According to HSE06+D3(BJ), an O vacancy near the interface of an amorphous SiO2 layer on a MoS2 monolayer (2.7 Å into the amorphous SiO2 from interface 1, at a site bonded to 2 Si) (remark: one site in one model; a metastable level; not converged with the cell's size; this method missed its lab check; includes rebonding) has a ΔQ between the relaxed geometries of charge states +2 and +1 of 19.8 amu^½ Å.

At the HSE06 hybrid DFT level, oxygen vacancy (V_O) close to the interface between amorphous SiO2 and amorphous InGaZnO4 (3.2 Å into the amorphous SiO2 from interface 1, at a site bonded to 2 Si) (remark: one site in one model; one charge is only metastable; includes a wider rearrangement of the stack; not converged with the cell's size; this method missed its lab check; includes rebonding) shows a ΔQ between the relaxed geometries of charge states +2 and 0 of 27.9 amu^½ Å.

At the HSE06 hybrid DFT level, interstitial O near the a-Al2O3/a-InGa3Zn2O8 interface (2.9 Å into the amorphous Al2O3 from interface 2, bonded to 2 O at charge +2, bonded to 3 Al at charge -2) (remark: one site in one model; one charge is only metastable; the glass itself may hold the carrier; this method missed its lab check; includes rebonding) shows a ΔQ between the relaxed geometries of charge states +2 and +1 of 5.6 amu^½ Å.

According to HISS, As on Si's site next to interstitial H in alpha-quartz SiO2 (P3221) (net spin 0 μB at charge +2 and 1 μB at charge +1) (remark: it has rearranged away from the named sites; one charge is never the lowest (negative U); the pair isn't bound at some charges) has a mass-weighted atomic displacement between the relaxed +2 and +1 charge states of 5.60 amu^½ Å and a largest atomic displacement between the +2 and +1 charge states of 0.80 angstrom.

According to r2SCAN meta-GGA, Sn(Zn) in zinc-blende ZnS (net spin 1 μB at charge +1 and 0 μB at charge 0) has a mass-weighted atomic displacement between the relaxed +1 and 0 charge states of 2.26 amu^½ Å and a largest atomic displacement between the +1 and 0 charge states of 0.16 angstrom.

According to HISS, C(i) in β-Si3N4 (net spin 1 μB at charge -3 and 0 μB at charge -4, in a metastable form at charge -3) (remark: one charge is never the lowest (negative U); the same atoms are lower as another defect; an unsure charge correction) has a mass-weighted atomic displacement between the relaxed -3 and -4 charge states of 1.61 amu^½ Å and a largest atomic displacement between the -3 and -4 charge states of 0.24 angstrom.

According to DD-r²SCAN, Co(Si) in zinc-blende Si0.5Ge0.5 (an ordered alloy, net spin 2 μB at charge -1 and 3 μB at charge -2) has a mass-weighted atomic displacement between the relaxed -1 and -2 charge states of 1.88 amu^½ Å and a largest atomic displacement between the -1 and -2 charge states of 0.08 angstrom.

At the HSE06 hybrid DFT level, Pt(Hf) in ordered Hf0.5Zr0.5O2 (Pc, no. 7) (net spin 1 μB at charge +1 and 0 μB at charge 0) shows a mass-weighted atomic displacement between the relaxed +1 and 0 charge states of 2.47 amu^½ Å and a largest atomic displacement between the +1 and 0 charge states of 0.18 angstrom.